DFT results

PBEsol on r2SCAN geometries predicts that interstitially incorporated Ag in amorphous As2Se3 (net charge 0, mean of the cells) (remark: not checked against measurements; a learned potential made the glass; charge or spin leaves the guest in some cells; the guest binds to a flaw of the glass in some cells) has an overall barrier to travel 10 Å from the most stable position of 0.53 eV.

HSE06 on r2SCAN geometries gives an extra Co atom in amorphous CaMgSi2O6 (charge 0, mean over cells) (remark: not checked against measurements; a learned potential made the glass; charge or spin leaves the guest in some cells; an electronic state is unsure) an overall barrier to travel 10 Å from the most stable position of 2.32 eV.

r2SCAN+rVV10 on r2SCAN geometries predicts that an extra Mg atom in hydrogenated amorphous silicon carbonitride (SiCN:H) with 39% H (charge 0, mean over cells) (remark: not checked against measurements; the glass is a bond-switching model; a lower path may be missing) has an overall barrier to travel 10 Å from the most stable position of 2.77 eV.

HSE06 on r2SCAN geometries predicts that interstitially incorporated Li in amorphous SnO2 (net charge +1, mean of the cells) (remark: not checked against measurements; a learned potential made the glass; may be too low, as a lower state was found) has an overall barrier to travel 10 Å from the most stable position of 1.61 eV.

PBEsol on r2SCAN geometries gives interstitially incorporated Ru in amorphous ZrO2 (net charge 0, mean of the cells) (remark: not checked against measurements; a learned potential made the glass; an electronic state is unsure) an overall barrier to travel 10 Å from the most stable position of 2.40 eV.

r2SCAN predicts that an extra Al atom in borosilicate glass with four B to 15 Si (net charge 0, mean of the cells) (remark: not checked against measurements; the glass is a bond-switching model; a lower path may be missing) has an overall barrier to travel 10 Å from the most stable position of 2.26 eV.

r2SCAN+rVV10 on r2SCAN geometries gives an extra Li atom in amorphous SiOₓ with x = 1.75 (charge +1, mean over cells) (remark: not checked against measurements; the glass is a bond-switching model) an overall barrier to travel 10 Å from the most stable position of 0.71 eV.

r2SCAN+rVV10 on r2SCAN geometries gives an extra Cu atom in organosilicate glass (SiCOH) with one methyl group to each Si (charge 0, mean over cells) (remark: not checked against measurements; the glass is a bond-switching model; charge or spin leaves the guest in some cells; a lower path may be missing) an overall barrier to travel 10 Å from the most stable position of 1.50 eV.

DD-PBE0 on r2SCAN geometries predicts that interstitially incorporated Ru in amorphous Y2Si2O7 (net charge 0, mean of the cells) (remark: not checked against measurements; a learned potential made the glass; a saddle is unconfirmed) has an overall barrier to travel 10 Å from the most stable position of 2.67 eV.

DD-PBE0 on r2SCAN geometries predicts that Cu dissolved interstitially in low-k organosilicate glass (SiCOH) with two CH3 groups for every three Si (net charge +1, mean of the cells) (remark: not checked against measurements; the glass is a bond-switching model) has an overall barrier to travel 10 Å from the most stable position of 0.66 eV.

PBEsol on r2SCAN geometries gives interstitially incorporated Al in amorphous Ta2O5 (net charge +3, mean of the cells) (remark: not checked against measurements; a learned potential made the glass; a lower path may be missing) an overall barrier to travel 10 Å from the most stable position of 2.65 eV.

HSE06 on r2SCAN geometries gives interstitial Cs in a-SiCN:H with 39 at.% H (net charge +1, mean of the cells) (remark: not checked against measurements; the glass is a bond-switching model) an overall barrier to travel 10 Å from the most stable position of 1.03 eV.

r2SCAN+rVV10 on r2SCAN geometries gives an extra Al atom in amorphous MgAl2O4 (charge +3, mean over cells) (remark: not checked against measurements; a learned potential made the glass; a lower path may be missing) an overall barrier to travel 10 Å from the most stable position of 3.59 eV.

HSE06 on r2SCAN geometries gives an interstitial Ca atom in amorphous SiOC with 9% C and no H (net charge +2, mean of the cells) (remark: not checked against measurements; the glass is a bond-switching model) an overall barrier to travel 10 Å from the most stable position of 1.49 eV.

r2SCAN+rVV10 on r2SCAN geometries gives interstitially incorporated Zn in amorphous LaAlO3 (net charge +2, mean of the cells) (remark: not checked against measurements; a learned potential made the glass; a lower path may be missing) an overall barrier to travel 10 Å from the most stable position of 2.54 eV.

HSE06 on r2SCAN geometries gives interstitially incorporated Cu in amorphous La2Hf2O7 (net charge +1, mean of the cells) (remark: not checked against measurements; a learned potential made the glass) an overall barrier to travel 10 Å from the most stable position of 1.67 eV.

DD-PBE0 on r2SCAN geometries predicts that an extra K atom in amorphous SiBCN with 8% H (charge +1, mean over cells) (remark: not checked against measurements; the glass is a bond-switching model; the guest binds to a flaw of the glass in some cells) has an overall barrier to travel 10 Å from the most stable position of 1.44 eV.

r2SCAN predicts that one extra Ru atom in carbon-doped silicon oxide (SiCOH) with a 1:3 methyl-to-Si ratio (net charge 0, mean of the cells) (remark: not checked against measurements; the glass is a bond-switching model; a saddle is unconfirmed; a lower path may be missing) has an overall barrier to travel 10 Å from the most stable position of 2.36 eV.

DD-PBE0 on r2SCAN geometries predicts that interstitially incorporated Sc in amorphous Si3N4 (net charge +1, mean of the cells) (remark: not checked against measurements; a learned potential made the glass; the guest binds to a flaw of the glass in some cells; a lower path may be missing) has an overall barrier to travel 10 Å from the most stable position of 4.72 eV.

HSE06 on r2SCAN geometries gives an extra Li atom in amorphous Sc2O3 (charge +1, mean over cells) (remark: not checked against measurements; a learned potential made the glass) an overall barrier to travel 10 Å from the most stable position of 1.32 eV.

r2SCAN predicts that an extra Cu atom in amorphous MgSiO3 (charge 0, mean over cells) (remark: not checked against measurements; a learned potential made the glass) has an overall barrier to travel 10 Å from the most stable position of 1.66 eV.

r2SCAN+rVV10 on r2SCAN geometries gives interstitially incorporated Ru in amorphous Al3O3N (net charge +1, mean of the cells) (remark: not checked against measurements; a learned potential made the glass; an electronic state is unsure) an overall barrier to travel 10 Å from the most stable position of 2.74 eV.

r2SCAN predicts that an interstitial La in fluorinated silica glass (SiOF) containing 7% F (net charge +1, mean of the cells) (remark: not checked against measurements; the glass is a bond-switching model; charge or spin leaves the guest in some cells; a lower path may be missing) has an overall barrier to travel 10 Å from the most stable position of 2.29 eV.

r2SCAN+rVV10 on r2SCAN geometries gives an extra Li atom in hydrogenated amorphous silicon carbonitride (SiCN:H) with 21% H (charge 0, mean over cells) (remark: not checked against measurements; the glass is a bond-switching model; charge or spin leaves the guest in some cells; the guest binds to a flaw of the glass in some cells) an overall barrier to travel 10 Å from the most stable position of 1.24 eV.

r2SCAN+rVV10 on r2SCAN geometries gives interstitially incorporated Mg in amorphous Ta2O5 (net charge +2, mean of the cells) (remark: not checked against measurements; a learned potential made the glass) an overall barrier to travel 10 Å from the most stable position of 1.73 eV.

DD-PBE0 on r2SCAN geometries gives interstitially incorporated In in amorphous Al3O3N (net charge +1, mean of the cells) (remark: not checked against measurements; a learned potential made the glass) an overall barrier to travel 10 Å from the most stable position of 3.62 eV.

PBEsol on r2SCAN geometries predicts that interstitially incorporated Cu in amorphous La2O3 (net charge +1, mean of the cells) (remark: not checked against measurements; a learned potential made the glass; a lower path may be missing) has an overall barrier to travel 10 Å from the most stable position of 2.25 eV.

HSE06 on r2SCAN geometries gives an extra Li atom in amorphous LaAlO3 (charge +1, mean over cells) (remark: not checked against measurements; a learned potential made the glass) an overall barrier to travel 10 Å from the most stable position of 1.59 eV.

r2SCAN+rVV10 on r2SCAN geometries gives interstitially incorporated La in amorphous La2O3 (net charge +3, mean of the cells) (remark: not checked against measurements; a learned potential made the glass; a saddle is unconfirmed; may be too low, as a lower state was found; a lower path may be missing) an overall barrier to travel 10 Å from the most stable position of 5.68 eV.

PBEsol on r2SCAN geometries gives an isolated Ca atom dissolved interstitially in a-C:H (H atomic fraction 36%) (net charge +1, mean of the cells) (remark: not checked against measurements; the glass is a bond-switching model; charge or spin leaves the guest in some cells) an overall barrier to travel 10 Å from the most stable position of 1.78 eV.

PBEsol on r2SCAN geometries gives interstitially incorporated Tl in amorphous SiO2 (net charge +1, mean of the cells) (remark: the same calculation in r2SCAN missed its lab check; a learned potential made the glass) an overall barrier to travel 10 Å from the most stable position of 0.84 eV.

r2SCAN+rVV10 on r2SCAN geometries gives an interstitial Sb in fluorinated silica glass (SiOF) containing 7% F (net charge 0, mean of the cells) (remark: not checked against measurements; the glass is a bond-switching model) an overall barrier to travel 10 Å from the most stable position of 1.86 eV.